Zn3RuCa2 (R-3m) / DFT (r2SCAN) / formation energy per atom -0.26 eV/atom
AlCo2 (P4/mmm) / DFT (r2SCAN) / formation energy per atom -0.32 eV/atom
Hf2InGa2 (P4/mbm) / DFT (r2SCAN) / formation energy per atom -0.41 eV/atom
Bi4Ge5IrO18 (Pm) / DFT (r2SCAN) / formation energy per atom -1.45 eV/atom
W8Cu3Bi4TlO32 (P-1) / hybrid DFT (HSE06) / formation energy per atom -1.71 eV/atom
L12 Pd3Co / DFT (r2SCAN) / formation energy per atom 0.01 eV/atom
ScAsS (Pnma) / DFT (r2SCAN) / formation energy per atom -1.52 eV/atom
Sn2Ti3O10 (Cmm2) / DFT (r2SCAN) / formation energy per atom -2.71 eV/atom
Sn11CaBa4O16 (Pm) / r2SCANh / formation energy per atom -1.92 eV/atom
RuMgCe (C2/m) / DFT (r2SCAN) / formation energy per atom -0.34 eV/atom
Ba3YB9O18 (P63/m) / DFT (r2SCAN) / formation energy per atom -2.94 eV/atom
Al36Co12Cl (Cm), spin polarization neglected / DFT (r2SCAN) / formation energy per atom -0.33 eV/atom